- 4H-silicon carbide in P6$_{3}$mc, no. 186, interstitial aluminum atom, 4H, q = +3, without phonon-carrier scattering, n$_{def}$ = 1×10²⁰ cm⁻³: PBEsol (partly with r²SCAN force constants) + T-matrix and Boltzmann transport (remark: the same calculation in r2SCAN missed its lab check on dopants that give free carriers; the defect's scattering is probably a little low) average phonon-defect scattering rate at 2 THz due to force-constant changes only 0.062 ns⁻¹, average phonon-defect scattering rate at 3 THz due to force-constant changes only 0.35 ns⁻¹, average phonon-defect scattering rate at 4 THz due to force-constant changes only 1.3 ns⁻¹, average phonon-defect scattering rate at 6 THz due to force-constant changes only 10 ns⁻¹, average phonon-defect scattering rate at 8 THz due to force-constant changes only 110 ns⁻¹, average phonon-defect scattering rate at 12 THz due to force-constant changes only 200 ns⁻¹